First-principles data

r2SCAN ΔSCF on r2SCAN+rVV10 geometries predicts that an F atom (bonded to Al of the surface; accepting an H bond from O) of reacted HF (split into F (on Al) and H (on O)) on bare amorphous Al₂O₃ substrate (coverage 0.90 × 10¹⁴ cm⁻²) (remark: its lab check passed, but had no case like this; one small patch, and a learned potential made the glass; other products may be lower) has an E_B(F 1s) (adsorbate-free surface E_vac = 0, calibrated to one experimental line) of 691.27 eV.

r2SCAN ΔSCF on r2SCAN+rVV10 geometries predicts that an F atom (bonded to B, and to Hf of the surface; one of 2 alike) of intact adsorbed BF3 on hydroxylated monoclinic HfO₂ (1̄11) facet with 2.3 terminal OH and 2.3 μ-OH groups per nm² (coverage 0.76 × 10¹⁴ cm⁻²) (remark: its lab check passed, but had no case like this) has an E_B(F 1s) (adsorbate-free surface E_vac = 0, calibrated to one experimental line) of 691.61 eV.

r2SCAN ΔSCF on r2SCAN+rVV10 geometries predicts that an F atom (in F5W; bonded to W; one of 5 alike) of reacted WF6 (split into CH3F5W (with CH3 from the slab, with no bond to the surface) and F (on Si)) on (101) face of alpha-cristobalite (SiO₂) bearing 4.9 silicon-bonded CH₃ groups per square nanometer (coverage 0.61 × 10¹⁴ cm⁻²) (remark: its lab check passed, but had no case like this; other products may be lower) has an E_B(F 1s) (adsorbate-free surface E_vac = 0, calibrated to one experimental line) of 691.30 eV.